Compound, Space group, Case, Theory, Remark, Threshold defect concentration (lowering the lattice thermal conductivity at 300 K by 10%) [cm⁻³], Threshold defect concentration (lowering the lattice thermal conductivity at 300 K by 50%) [cm⁻³]
cubic indium sesquioxide, -, "Se(O), neutral", HSE06 (partly with r²SCAN force constants) + T-matrix and Boltzmann transport, the same calculation in r2SCAN missed its lab check, 3.8e+19, 9.1e+20
zinc-blende GaAs, F-43m, "Sb on As's site, neutral", r²SCAN + T-matrix and Boltzmann transport, this method missed its lab check, 4.5e+19, 7.8e+20
4H-silicon carbide, -, "Ga(C), 4H polytype, hexagonal (h) C site, charge +1, 2 unpaired electrons, no free-carrier scattering, averaged over directions", r²SCAN + T-matrix and Boltzmann transport, this method missed its lab check on dopants that give free carriers; the defect's scattering is probably a little low; leaves out scattering by the defect's spin or reorientation, 1.1e+18, 2.7e+19
cubic C (carbon), #227, "Cr(C), neutral, 2 unpaired electrons", HSE06 (partly with r²SCAN force constants) + T-matrix and Boltzmann transport, "the same calculation in r2SCAN missed its lab check; leaves out scattering by the defect's spin or reorientation; from a small supercell, whose images affect the defect strongly", 1.4e+18, 2.1e+19